tetragonal Ni4AuZn5 (P4/mmm)
functional: r²SCAN
remark: metallic, and in good metals electrons carry most of the heat
Pugh's ductility index (B/G): 3.18
compressional wave velocity: 4.71 km/s
transverse elastic wave velocity v_t: 2.22 km/s
mean sound velocity v_m: 2.50 km/s
characteristic Debye temperature Θ: 321 K
minimal lattice thermal conductivity (k_min): 0.95 W/mK

C21H15N3O (P-1)
functional: HSE06
calculated minimum direct band gap: 3.08 eV
bandgap calculated with spin–orbit coupling (SOC): 3.02 eV

monoclinic Ag2PbPdBr8 (P2/m)
functional: r2SCAN+rVV10
volume: 28.4 Å³/atom

AuZn13 (C2/m)
functional: r²SCAN
L* value: 91
CIELAB a*: 0.00
CIE 1976 b* coordinate: -1
C* (CIELAB color): 2